Simulation summary

With N12, we obtain for Mg2HgZnTe4 in Pmm2 a hole effective mass (harmonic mean over directions) of 0.264 m_0, an isotropic shear modulus μ (Hill approximation) of 15.20 GPa, a Hill-averaged Young's modulus of 40.29 GPa, a Poisson's ratio ν_H in the Hill approximation of 0.325 and an isotropic aggregate V_P of 3.326 km/s. With rVV10, we obtain for SiBiS3 in P-31m a hole effective mass (harmonic mean over directions) of 0.588 m_0, an isotropic shear modulus μ (Hill approximation) of 12.65 GPa, a Hill-averaged Young's modulus of 33.27 GPa, a c11 of 80.26 GPa and a c12 of 35.92 GPa. With r²SCAN+D4, we obtain for Cs₂LaBiTe₄ in #10 a hole effective mass (harmonic mean over directions) of 0.623 m_0. With r²SCAN, we obtain for Sc₂ZnO₄ in #160 a hole effective mass (harmonic mean over directions) of 1.113 m_0. Calculations on SnB2O3H2 in P31m with rVV10 yield a hole effective mass (harmonic mean over directions) of 0.556 m_0, an isotropic shear modulus μ (Hill approximation) of 41.69 GPa, a Hill-averaged Young's modulus of 99.68 GPa, a c11 of 217.9 GPa and a c12 of 47.48 GPa. Calculations on Rb₃AuC₄N₄ in #161 with r²SCAN+SOC (remark: doubtful) yield a hole effective mass (harmonic mean over directions) of 7.531 m_0. Calculations on CaY₂SnO₆ in #146 with LMBJ (remark: doubtful) yield a hole effective mass (harmonic mean over directions) of 3.040 m_0. With HSE, we obtain for YSbO₃ in #160 (remark: doubtful) a hole effective mass (harmonic mean over directions) of 2.118 m_0. Calculations on NaAlP₂SeS₅ in #1 with r²SCAN+D3(BJ) (remark: doubtful) yield a hole effective mass (harmonic mean over directions) of 1.404 m_0. With optPBE-vdW, we obtain for Ag2ZnSiS4 in I-42m a hole effective mass (harmonic mean over directions) of 1.098 m_0. Calculations on YLuPdZnO₆ in #146 with BEEF-vdW yield a hole effective mass (harmonic mean over directions) of 1.791 m_0, a maximum zone-centre phonon frequency ω_max of the modelled cell of 578.3 cm-1 and a ΔE_mix vs. R-3 Y₂PdZnO₆ and R-3 Lu₂PdZnO₆ of 0.522 meV atom⁻¹. Calculations on BeCd2ZnSe4 in R3m with GGA-PBEsol yield a hole effective mass (harmonic mean over directions) of 0.251 m_0, an isotropic shear modulus μ (Hill approximation) of 20.82 GPa, a Hill-averaged Young's modulus of 55.82 GPa, a c11 of 83.68 GPa and a c12 of 40.46 GPa. Calculations on Pb₄S₂SeTe in #119 with MS-B86bl (remark: doubtful: the gap is so narrow that the bands may be inverted) yield a hole effective mass (harmonic mean over directions) of 0.113 m_0. Calculations on Ba₄Te₃O in #221 with mTASK (remark: doubtful) yield a hole effective mass (harmonic mean over directions) of 2.032 m_0. With r²SCAN, we obtain for Rb₃Cl₂Br in #164 (remark: doubtful) a hole effective mass (harmonic mean over directions) of 2.747 m_0. Calculations on KInCl2 in R-3m with LDA (remark: doubtful: it relaxed to a cell whose proportions differ from the given one's by over 8%) yield a hole effective mass (harmonic mean over directions) of 1.298 m_0. With rev-vdW-DF2, we obtain for Mg₂SCl₂ in #166 (remark: doubtful) a hole effective mass (harmonic mean over directions) of 0.685 m_0. With r²SCAN, we obtain for InGa₂Al₂Sb₅ in #119 a hole effective mass (harmonic mean over directions) of 0.116 m_0. Calculations on Ag₂H₆As₂IBr in #6 with r²SCAN (remark: doubtful) yield a hole effective mass (harmonic mean over directions) of 1.181 m_0. Calculations on TiAsPO6F2 in P3m1 with GGA-PBEsol (remark: doubtful) yield a hole effective mass (harmonic mean over directions) of 2.023 m_0. With r²SCAN+D3(BJ)-ATM, we obtain for Ba₂La₂O₂S₃ in #12 (remark: doubtful) a hole effective mass (harmonic mean over directions) of 2.271 m_0. Calculations on Fr2CsH3 in I4/mmm with LDA+SOC yield a hole effective mass (harmonic mean over directions) of 0.447 m_0, an isotropic shear modulus μ (Hill approximation) of 8.11 GPa, a Hill-averaged Young's modulus of 19.85 GPa, a c11 of 22.27 GPa and a c12 of 12.51 GPa. With GGA-PBEsol, we obtain for SrPb₄Se₂S₃ in #71 a hole effective mass (harmonic mean over directions) of 0.165 m_0, an isotropic shear modulus μ (Hill approximation) of 28.86 GPa, a Hill-averaged Young's modulus of 73.80 GPa, a maximum zone-centre phonon frequency ω_max of the modelled cell of 221.0 cm-1, a ΔE_mix vs. Immm SrPb₄Se₅ and Immm SrPb₄S₅ of 15.64 meV atom⁻¹ and a Poisson's ratio ν_H in the Hill approximation of 0.279. With GGA-PBEsol, we obtain for RaTe₃ in #113 (remark: doubtful) a hole effective mass (harmonic mean over directions) of 0.554 m_0. Calculations on K₂HgBr₂Cl₂ in #12 with LDA (remark: doubtful) yield a hole effective mass (harmonic mean over directions) of 1.007 m_0. With PBEsol+SOC, we obtain for CuMn₂InS₄ in #121 a hole effective mass (harmonic mean over directions) of 1.734 m_0, a highest spin moment of any atom of 4.102 μB and a highest atom-resolved orbital moment m_L in absolute value of 0.003 μB. With GGA-PBEsol, we obtain for K₅NaO₂S in #8 (remark: doubtful) a hole effective mass (harmonic mean over directions) of 5.805 m_0. Calculations on BaCaTi₂O₆ in #146 with AM05 yield a hole effective mass (harmonic mean over directions) of 2.230 m_0. Calculations on AlIn2AuO6 in P-1 with GGA-PBEsol (remark: doubtful) yield a hole effective mass (harmonic mean over directions) of 1.917 m_0. With LDA, we obtain for Y2TeH4 in R-3m a hole effective mass (harmonic mean over directions) of 0.099 m_0. Calculations on Li3WO3F3 in R3 with HSE (remark: doubtful) yield a hole effective mass (harmonic mean over directions) of 3.479 m_0. Calculations on ScIn₂AlN₄ in #25 with GGA-PBEsol yield a hole effective mass (harmonic mean over directions) of 0.520 m_0.